{"formula": "gaseous Si(iBu)F3", "case": "name: trifluoro(isobutyl)silane", "xc": "CCSD(T)//ωB97X-D3(BJ)", "remark": "not checked against measurements; the ion is at best metastable", "anion vertical detachment energy [eV]": 1.65}